Computed values

1. monoclinic hafnium oxide, nickel substitutional on hafnium, charge +2, spin 1, about C1 symmetry, nucleus: Ni with 6 O at 1.84 to 2.01 Å, part of the defect, 1.94 Å from the atom with the most spin: hybrid DFT (HSE06) (remark: transition-metal guests' couplings missed their lab check; a lower, rearranged state exists; much of the isotropic part may be the PAW potential's error; the orbital term is left out, and may be large) ⁶¹Ni isotropic hyperfine coupling constant a$_{iso}$ 8.84 MHz